Simulation summary

Crystal  Case  Method  Silicon-hydrogen distance in the activated complex (bond being broken) [Å]  abs(ν_imag) at the TS, rigid slab [1/cm]  Total net Bader charge of the adsorbed species in the TS geometry [e]  ZPE correction to the forward barrier [eV]
splitting of surface-bound SiH₂Cl₂ into surface-bound SiHCl₂ and H on the Ni/Si-terminated (111) face of NiSi already carrying 6.9 adsorbed chlorine atoms per square nanometer  simulation cell of 1.16 nm² in the surface plane  rev-vdW-DF2  2.00  392  -0.05  -0.07